In experiments on Fe3Se4 (monoclinic, pseudo NiAs type, C2/m), the ordered moment is 2.27 μB (powder, for Fe, 4.2 K, Fe(2) site, 4(i), neutron diffraction). According to HSE06, Fe3Se4 (Fd-3m) (remark: not the ground state) has a density of states within about 0.4 eV of the Fermi level of 0.264 states/eV per atom, a spin polarisation near the Fermi level of 94.03 % and a largest spin moment on one atom of 3.958 μB. According to HSE06, MnFe4Pt3 (Pm) (+2% biaxial strain in the (001) plane) has a density of states within about 0.4 eV of the Fermi level of 0.332 states/eV per atom and a largest spin moment on one atom of 4.043 μB. According to r2SCAN, monoclinic RuAlC (P2₁/m) has a density of states within about 0.4 eV of the Fermi level of 0.325 states/eV per atom. At the vdW-DF-C09 level, monoclinic Si₄Ge₇C₅ (Pm) shows a density of states within about 0.4 eV of the Fermi level of 0.208 states/eV per atom. According to optB88-vdW, trigonal W₂Ti₂Se₃Te₅ (P3m1) has a density of states within about 0.4 eV of the Fermi level of 0.414 states/eV per atom. At the PBEsol level, tetragonal La₄SbS₇ (P-4m2) (lattice fixed to that of La₄AsS₇) shows a density of states within about 0.4 eV of the Fermi level of 0.206 states/eV per atom. At the r2SCAN level, orthorhombic SnTiVN₄ (Cmc2₁) shows a density of states within about 0.4 eV of the Fermi level of 0.298 states/eV per atom. At the r2SCAN+D3(BJ) level, trigonal V₂Sn₃Se₁₀ (P-3m1) (4 GPa) shows a density of states within about 0.4 eV of the Fermi level of 0.372 states/eV per atom, a spin polarisation near the Fermi level of 72.89 % and a largest spin moment on one atom of 1.567 μB.